Calculated properties

## TiTa5 in #187
EAM (force field) results
remark: doubtful: the cell and its end members may not have kept one structure
ΔH_mix from the P6/mmm end members Ti and Ta: 46.96 meV atom⁻¹

## Ti5Ta in #191
RPA@r²SCAN results
ΔH_mix from the P6/mmm end members Ti and Ta: 2.854 meV atom⁻¹